DFT results

Task: estimate the GGA-PBEsol result for the band of the antisymmetric Ru-B stretch of B bonded to three Ru (the lower in wavenumber of 2 such; one mode per cell) at the reacting site after the step BH3 → BH2* + H* on bare Ru(0001) (1.0 nm² cell) (remark: the product may have lower forms).
Answer: mean internuclear distance r of the bonds taking part in the stretch 2.081 Å